BaIn2O4 (P21/m) / DFT-r2SCAN / Pugh's ductility index (B/G) 2.57 / compressional wave velocity 5.08 km/s / v_t 2.57 km/s / Debye sound velocity v_D 2.88 km/s / θ_D 342 K / minimum lattice thermal conductivity 0.91 W m-1 K-1
Y2NiAl8 (P4/mmm) / DFT-r2SCAN (remark: metallic, and in good metals electrons carry most of the heat) / Pugh's ductility index (B/G) 1.26 / compressional wave velocity 7.01 km/s / v_t 4.35 km/s / Debye sound velocity v_D 4.80 km/s / θ_D 546 K / minimum lattice thermal conductivity 1.3 W m-1 K-1
BaPt₆B₂ (P6/mmm) / DFT-r2SCAN (remark: metallic, and in good metals electrons carry most of the heat) / Pugh's ductility index (B/G) 3.70 / compressional wave velocity 3.95 km/s / v_t 1.76 km/s / Debye sound velocity v_D 1.99 km/s / θ_D 229 K / minimum lattice thermal conductivity 0.62 W m-1 K-1
Cu₂InGaSe₄ (I4̄) / DFT-r2SCAN / Pugh's ductility index (B/G) 2.40 / compressional wave velocity 4.25 km/s / v_t 2.20 km/s / Debye sound velocity v_D 2.46 km/s / θ_D 257 K / minimum lattice thermal conductivity 0.59 W m-1 K-1
PdPS₄ (P1̄) / r2SCAN+rVV10 (remark: metallic, and in good metals electrons carry most of the heat) / Pugh's ductility index (B/G) 2.04 / compressional wave velocity 2.79 km/s / v_t 1.52 km/s / Debye sound velocity v_D 1.70 km/s / θ_D 176 K / minimum lattice thermal conductivity 0.39 W m-1 K-1
HfTa₂C₂ (Immm) / DFT-r2SCAN (remark: metallic, and in good metals electrons carry most of the heat) / Pugh's ductility index (B/G) 1.58 / compressional wave velocity 5.55 km/s / v_t 3.25 km/s / Debye sound velocity v_D 3.61 km/s / θ_D 449 K / minimum lattice thermal conductivity 1.2 W m-1 K-1
Ba₂Pd₂In (C2/c) / DFT-r2SCAN (remark: metallic, and in good metals electrons carry most of the heat) / Pugh's ductility index (B/G) 2.68 / compressional wave velocity 3.13 km/s / v_t 1.56 km/s / Debye sound velocity v_D 1.75 km/s / θ_D 171 K / minimum lattice thermal conductivity 0.37 W m-1 K-1
LaY5Cu4 (P4/mmm) / DFT-r2SCAN (remark: metallic, and in good metals electrons carry most of the heat) / Pugh's ductility index (B/G) 1.84 / compressional wave velocity 4.09 km/s / v_t 2.29 km/s / Debye sound velocity v_D 2.55 km/s / θ_D 265 K / minimum lattice thermal conductivity 0.58 W m-1 K-1
Bi₃InSe₆ (Cmc2₁) / r2SCAN+rVV10 / Pugh's ductility index (B/G) 3.07 / compressional wave velocity 3.11 km/s / v_t 1.48 km/s / Debye sound velocity v_D 1.67 km/s / θ_D 162 K / minimum lattice thermal conductivity 0.36 W m-1 K-1
HP-KB₃O₅ / DFT-r2SCAN / Pugh's ductility index (B/G) 1.22 / compressional wave velocity 6.98 km/s / v_t 4.37 km/s / Debye sound velocity v_D 4.81 km/s / θ_D 658 K / minimum lattice thermal conductivity 1.8 W m-1 K-1
Cr4ZnC2P (P-6m2) / DFT-r2SCAN (remark: metallic, and in good metals electrons carry most of the heat) / Pugh's ductility index (B/G) 1.72 / compressional wave velocity 6.06 km/s / v_t 3.46 km/s / Debye sound velocity v_D 3.85 km/s / θ_D 507 K / minimum lattice thermal conductivity 1.4 W m-1 K-1
AuScAs₂O₇ (C2) / DFT-r2SCAN / Pugh's ductility index (B/G) 2.29 / compressional wave velocity 5.06 km/s / v_t 2.66 km/s / Debye sound velocity v_D 2.97 km/s / θ_D 374 K / minimum lattice thermal conductivity 1.0 W m-1 K-1
Sc₇GeS₅ (Cmcm) / DFT-r2SCAN (remark: metallic, and in good metals electrons carry most of the heat) / Pugh's ductility index (B/G) 1.83 / compressional wave velocity 6.77 km/s / v_t 3.81 km/s / Debye sound velocity v_D 4.24 km/s / θ_D 476 K / minimum lattice thermal conductivity 1.1 W m-1 K-1
AgZnAl₄ (C2/m) / DFT-r2SCAN (remark: metallic, and in good metals electrons carry most of the heat) / Pugh's ductility index (B/G) 2.44 / compressional wave velocity 5.49 km/s / v_t 2.83 km/s / Debye sound velocity v_D 3.17 km/s / θ_D 375 K / minimum lattice thermal conductivity 0.98 W m-1 K-1
Sc₇GaS₅ (Cmcm) / DFT-r2SCAN (remark: metallic, and in good metals electrons carry most of the heat) / Pugh's ductility index (B/G) 1.81 / compressional wave velocity 6.74 km/s / v_t 3.80 km/s / Debye sound velocity v_D 4.23 km/s / θ_D 475 K / minimum lattice thermal conductivity 1.1 W m-1 K-1
YbCu₂Ge₂ (I4/mmm) / DFT-r2SCAN (remark: metallic, and in good metals electrons carry most of the heat) / Pugh's ductility index (B/G) 1.96 / compressional wave velocity 4.30 km/s / v_t 2.37 km/s / Debye sound velocity v_D 2.64 km/s / θ_D 307 K / minimum lattice thermal conductivity 0.77 W m-1 K-1
LaCu2In2 (C2/m) / DFT-r2SCAN (remark: metallic, and in good metals electrons carry most of the heat) / Pugh's ductility index (B/G) 3.37 / compressional wave velocity 3.69 km/s / v_t 1.70 km/s / Debye sound velocity v_D 1.92 km/s / θ_D 205 K / minimum lattice thermal conductivity 0.51 W m-1 K-1
NaPr(SeO₄)₂ (P1̄) / DFT-r2SCAN / Pugh's ductility index (B/G) 2.33 / compressional wave velocity 4.52 km/s / v_t 2.36 km/s / Debye sound velocity v_D 2.64 km/s / θ_D 324 K / minimum lattice thermal conductivity 0.87 W m-1 K-1
Ba₄SiP₄ (P4₂/nmc) / r2SCAN+rVV10 / Pugh's ductility index (B/G) 2.07 / compressional wave velocity 4.15 km/s / v_t 2.25 km/s / Debye sound velocity v_D 2.51 km/s / θ_D 239 K / minimum lattice thermal conductivity 0.49 W m-1 K-1
Fe₃IrSi₄ (R3) / DFT-r2SCAN (remark: metallic, and in good metals electrons carry most of the heat) / Pugh's ductility index (B/G) 1.75 / compressional wave velocity 6.40 km/s / v_t 3.65 km/s / Debye sound velocity v_D 4.05 km/s / θ_D 532 K / minimum lattice thermal conductivity 1.5 W m-1 K-1
wurtzite-stannite Cu₂MnSiS₄ / DFT-r2SCAN / Pugh's ductility index (B/G) 2.68 / compressional wave velocity 5.64 km/s / v_t 2.82 km/s / Debye sound velocity v_D 3.16 km/s / θ_D 357 K / minimum lattice thermal conductivity 0.90 W m-1 K-1
FeHC5O4 (C2/m) / DFT-r2SCAN / Pugh's ductility index (B/G) 2.24 / compressional wave velocity 6.18 km/s / v_t 3.27 km/s / Debye sound velocity v_D 3.65 km/s / θ_D 503 K / minimum lattice thermal conductivity 1.5 W m-1 K-1
ordered Ba₀.₇₅Sr₀.₂₅Al₂ (R3m) / DFT-r2SCAN (remark: metallic, and in good metals electrons carry most of the heat) / Pugh's ductility index (B/G) 1.31 / compressional wave velocity 4.83 km/s / v_t 2.97 km/s / Debye sound velocity v_D 3.28 km/s / θ_D 333 K / minimum lattice thermal conductivity 0.70 W m-1 K-1
Sr₂CoScAsO₃ (P4/nmm) / DFT-r2SCAN (remark: metallic, and in good metals electrons carry most of the heat) / Pugh's ductility index (B/G) 1.75 / compressional wave velocity 5.80 km/s / v_t 3.30 km/s / Debye sound velocity v_D 3.67 km/s / θ_D 435 K / minimum lattice thermal conductivity 1.1 W m-1 K-1